{"compound": "spinel ZnCr2S4", "space_group": "Fd-3m", "experiment": "a = 9.92 Å (spinel), density 4.04 g/cm³ (kalininite)", "method": "DFT (PBEsol)", "a [Å]": 9.880, "D_calc [g cm⁻³]": 4.099, "avg. NN distance r_NN [Å]": 2.332}